Relaxed structures from a DFT study of the aqueous cleavage of the Ge-O bond of Ge(GeH3)(OH)2-OGeH3 (a cluster model of germanium's native oxide) by HCl; 3 further explicit waters, its parts already together

They can include metastable forms and fragments. Learned potentials proposed many of the starting structures.

The reactants' complex (1 Cl, 3 Ge, 15 H and 6 O atoms, singlet), relaxed in B3LYP-D4 in a continuum of water:
25
pbc="F F F"
O 1.906 1.187 0.387
Ge 1.192 0.012 -0.8
O 0.069 1.025 -1.751
Ge 2.796 -1.151 -2.224
O 0.185 -1.072 0.252
Ge -0.249 -2.84 -0.006
Cl -1.83 3.22 -0.508
O -0.02 2.38 1.916
O -1.212 0.137 2.02
O -3.35 0.821 0.754
H -0.739 1.061 2.078
H -0.49 1.663 -1.245
H 3.492 -0.087 -3.082
H 2.016 -2.151 -3.087
H 3.79 -1.866 -1.3
H 1.076 -3.603 -0.142
H -1.029 -3.194 1.264
H -1.103 -2.917 -1.28
H -2.102 0.332 1.551
H 0.767 2.046 1.416
H -0.576 2.801 1.216
H -0.651 -0.387 1.335
H -2.97 1.597 0.27
H 2.632 0.798 0.901
H -3.6 0.186 0.064

The products' complex (1 Cl, 3 Ge, 15 H and 6 O atoms, singlet), relaxed in B3LYP-D4 in a continuum of water:
25
pbc="F F F"
O 1.855 -0.332 0.192
Ge 1.226 1.326 0.425
O -0.309 1.483 -0.503
Ge 1.193 1.955 2.787
O -1.966 -0.447 0.27
Ge -1.975 -0.79 2.064
Cl 2.528 2.675 -0.767
O -1.048 -2.542 -1.228
O 0.039 0.997 -3.17
O 1.165 -1.297 -2.285
H 1.675 -0.686 -0.716
H -0.964 0.781 -0.21
H 2.569 2.55 3.115
H 0.075 2.991 2.956
H 0.918 0.681 3.594
H -3.233 -1.62 2.376
H -2.024 0.604 2.701
H -0.688 -1.554 2.41
H -1.665 -1.235 -0.253
H -0.221 -2.182 -1.631
H -0.754 -3.271 -0.661
H -0.159 1.25 -2.233
H -0.826 0.87 -3.588
H 0.793 -0.501 -2.748
H 1.796 -1.704 -2.897

The reactants' complex (1 Cl, 3 Ge, 15 H and 6 O atoms, singlet), relaxed in B3LYP-D4 in a continuum of water:
25
pbc="F F F"
O 1.897 0.615 -0.95
Ge 0.446 -0.116 -0.219
O 0.661 -0.211 1.576
Ge -0.728 -1.954 -1.31
O -0.607 1.426 -0.271
Ge -0.112 3.199 -0.676
Cl 2.169 -2.837 0.958
O -2.854 1.027 0.742
O -1.826 -0.411 2.749
O 3.675 -1.412 -1.37
H 2.577 -0.069 -1.185
H 1.163 -1.046 1.737
H 0.29 -2.698 -2.179
H -1.835 -1.313 -2.16
H -1.309 -2.837 -0.201
H -1.412 3.944 -0.376
H 0.278 3.155 -2.152
H 1.04 3.508 0.279
H -1.581 1.291 0.119
H -2.59 0.473 1.53
H -3.39 0.448 0.176
H -0.892 -0.351 2.429
H -1.833 0.035 3.61
H 3.506 -1.893 -2.196
H 3.269 -1.973 -0.663

An intermediate (1 Cl, 3 Ge, 15 H and 6 O atoms, singlet), relaxed in B3LYP-D4 in a continuum of water:
25
pbc="F F F"
O 0.78 -1.365 -2.37
Ge 0.365 -1.64 -0.631
O 1.55 -0.858 0.51
Ge -1.556 -2.911 0.169
O -0.582 0.112 -0.748
Ge -0.257 1.544 -1.89
Cl 1.79 -3.686 -0.633
O 2.124 1.762 0.958
O -0.091 2.725 2.219
O -1.825 0.824 1.407
H 1.918 0.815 0.756
H 2.251 -1.485 0.752
H -1.159 -3.522 1.521
H -2.769 -1.98 0.318
H -1.828 -4.01 -0.867
H -0.94 2.714 -1.174
H 1.263 1.686 -1.984
H -0.923 1.161 -3.214
H 1.356 -2.079 -2.687
H 2.254 2.176 0.091
H -1.812 0.104 2.056
H -0.326 3.578 1.824
H 0.728 2.433 1.741
H -1.082 0.372 0.1
H -1.228 1.53 1.776
